Simulation summary

Task: estimate the r²SCAN result for BaAg2HfF8 (P2/m).
Answer: bulk over shear modulus 2.93, longitudinal sound speed 3.20 km/s, transverse sound speed 1.55 km/s, mean sound speed 1.74 km/s, Debye temperature 205 K and minimum lattice thermal conductivity 0.55 W/(m K)

Task: estimate the r²SCAN result for RuNbY$_{2}$Si$_{2}$ (P$\bar{4}$m2) (remark: metallic, and in good metals electrons carry most of the heat).
Answer: bulk over shear modulus 2.23, longitudinal sound speed 5.40 km/s, transverse sound speed 2.86 km/s, mean sound speed 3.20 km/s, Debye temperature 352 K and minimum lattice thermal conductivity 0.85 W/(m K)

Task: estimate the r²SCAN result for aluminum phosphite (P6$_{3}$/m).
Answer: bulk over shear modulus 1.38, longitudinal sound speed 5.44 km/s, transverse sound speed 3.30 km/s, mean sound speed 3.65 km/s, Debye temperature 485 K and minimum lattice thermal conductivity 1.3 W/(m K)

Q: What does r2SCAN+rVV10 give for C$_{9}$H$_{18}$S$_{2}$Te (P2$_{1}$)?
A: The bulk over shear modulus is 2.40, the longitudinal sound speed is 3.22 km/s, the transverse sound speed is 1.66 km/s, the mean sound speed is 1.86 km/s, the Debye temperature is 262 K and the minimum lattice thermal conductivity is 0.81 W/(m K).